Simulation summary

At the PBEsol level, CuRuW2 [No. 123] shows an elastic stiffness c13 of 225.0 GPa, an elastic stiffness c33 of 409.3 GPa, an elastic stiffness c44 of 155.4 GPa and a VRH Poisson's ratio of 0.328.

At the r2SCAN level, Co3Cu5Pt4 [No. 156] shows an elastic stiffness c13 of 123.1 GPa, an elastic stiffness c33 of 304.6 GPa, an elastic stiffness c44 of 38.91 GPa, a highest spin moment of any atom of 2.097 Bohr magnetons, a VRH Poisson's ratio of 0.346 and a longitudinal acoustic velocity (polycrystalline average) of 4.675 km s⁻¹.

According to r2SCAN, MgNi5Sn [P4/mmm] (on the lattice of MgPd5Sn) has an elastic stiffness c13 of 29.96 GPa, an elastic stiffness c33 of 60.60 GPa, an elastic stiffness c44 of 29.24 GPa, a highest spin moment of any atom of 0.622 Bohr magnetons, a VRH Poisson's ratio of 0.238 and a longitudinal acoustic velocity (polycrystalline average) of 3.171 km s⁻¹.

At the PBEsol level, AsCaMn [No. 129] (under 4.5 GPa) shows an elastic stiffness c13 of 58.76 GPa, an elastic stiffness c33 of 123.7 GPa, an elastic stiffness c44 of 55.22 GPa, a highest spin moment of any atom of 1.935 Bohr magnetons, a VRH Poisson's ratio of 0.257 and a longitudinal acoustic velocity (polycrystalline average) of 5.613 km s⁻¹.

According to PBEsol, Mg2SnGeP4 [I-4] has an elastic stiffness c13 of 54.02 GPa, an elastic stiffness c33 of 80.44 GPa, an elastic stiffness c44 of 40.35 GPa, a VRH Poisson's ratio of 0.310, a longitudinal acoustic velocity (polycrystalline average) of 5.624 km s⁻¹ and a S-wave velocity of the polycrystalline material of 2.950 km s⁻¹.

At the PBEsol level, Cd6STe5 [No. 156] shows an elastic stiffness c13 of 30.24 GPa, an elastic stiffness c33 of 72.76 GPa, an elastic stiffness c44 of 11.70 GPa, a median energy of optical transitions of 3.986 eV, a VRH Poisson's ratio of 0.356 and a longitudinal acoustic velocity (polycrystalline average) of 3.286 km s⁻¹.

At the r2SCAN level, GeMg2O6Zr [No. 146] shows an elastic stiffness c13 of 117.5 GPa, an elastic stiffness c33 of 315.8 GPa, an elastic stiffness c44 of 108.9 GPa, a VRH Poisson's ratio of 0.269, a longitudinal acoustic velocity (polycrystalline average) of 8.273 km s⁻¹ and a S-wave velocity of the polycrystalline material of 4.651 km s⁻¹.

According to rVV10, CuNi4Pt3 [No. 139] has an elastic stiffness c13 of 162.9 GPa, an elastic stiffness c33 of 239.4 GPa, an elastic stiffness c44 of 105.2 GPa, a highest spin moment of any atom of 0.685 Bohr magnetons, a magnetocrystalline anisotropy energy (positive for an easy axis) of 0.280 meV/atom and a uniaxial magnetocrystalline anisotropy constant K_u (positive for easy axis) of 3.384 MJ/m³.

According to PBEsol, BeMg4Te5 [No. 82] has an elastic stiffness c13 of 34.17 GPa, an elastic stiffness c33 of 54.02 GPa, an elastic stiffness c44 of 19.87 GPa, a VRH Poisson's ratio of 0.336, a longitudinal acoustic velocity (polycrystalline average) of 3.870 km s⁻¹ and a S-wave velocity of the polycrystalline material of 1.921 km s⁻¹.

According to PBEsol, GePtSiTi [No. 99] has an elastic stiffness c13 of 127.8 GPa, an elastic stiffness c33 of 295.5 GPa, an elastic stiffness c44 of 79.57 GPa and a VRH Poisson's ratio of 0.360.

At the r2SCAN level, SrCa3Ni4 [P3m1] shows an elastic stiffness c13 of 11.48 GPa, an elastic stiffness c33 of 42.72 GPa, an elastic stiffness c44 of 6.07 GPa, a highest spin moment of any atom of 0.208 Bohr magnetons, a VRH Poisson's ratio of 0.302 and a longitudinal acoustic velocity (polycrystalline average) of 3.763 km s⁻¹.

At the PBEsol level, Co2Hf2Pt [No. 127] shows an elastic stiffness c13 of 177.1 GPa, an elastic stiffness c33 of 206.6 GPa, an elastic stiffness c44 of 84.26 GPa, a highest spin moment of any atom of 0.319 Bohr magnetons, a VRH Poisson's ratio of 0.371 and a longitudinal acoustic velocity (polycrystalline average) of 4.254 km s⁻¹.

According to PBEsol, FeZn3Zr2 [No. 194] has an elastic stiffness c13 of 80.69 GPa, an elastic stiffness c33 of 236.3 GPa, an elastic stiffness c44 of 78.47 GPa, a VRH Poisson's ratio of 0.288, a longitudinal acoustic velocity (polycrystalline average) of 5.150 km s⁻¹ and a S-wave velocity of the polycrystalline material of 2.808 km s⁻¹.

According to vdW-DF2, AgH3K [No. 139] has an elastic stiffness c13 of 9.92 GPa, an elastic stiffness c33 of 36.03 GPa, an elastic stiffness c44 of 12.59 GPa, a VRH Poisson's ratio of 0.218, a longitudinal acoustic velocity (polycrystalline average) of 3.111 km s⁻¹ and a S-wave velocity of the polycrystalline material of 1.868 km s⁻¹.

According to r2SCAN, Ba2BiH [P4/nmm] has an elastic stiffness c13 of 11.37 GPa, an elastic stiffness c33 of 75.35 GPa, an elastic stiffness c44 of 15.67 GPa, a VRH Poisson's ratio of 0.220, a longitudinal acoustic velocity (polycrystalline average) of 3.079 km s⁻¹ and a S-wave velocity of the polycrystalline material of 1.844 km s⁻¹.

At the LDA level, H6IrKLi2 [No. 164] shows an elastic stiffness c13 of -0.30 GPa, an elastic stiffness c33 of 83.36 GPa, an elastic stiffness c44 of 0.99 GPa and a VRH Poisson's ratio of 0.317.